Compound, Symmetry, System, Theory, Remark, "Proportion of anti-site defects at 1000 K (MLIP-based CE, DFT-scaled) [%]", "Ordering energy ΔE_ord (CE of a machine-learned interatomic potential, with scaling to DFT) [meV per atom]"
ZnIn2SnSb4, "I-42m, No. 121", pair: In Sn, "PET-MAD, in a cluster expansion on structures that the potential relaxed and DFT didn't", not scaled to DFT, 66.7, 5
MnNi6Zn, "P4/mmm, No. 123", pair: Mn Zn, "PET-OMATPES, in a cluster expansion on structures that the potential relaxed and DFT didn't", not scaled to DFT, 50, -4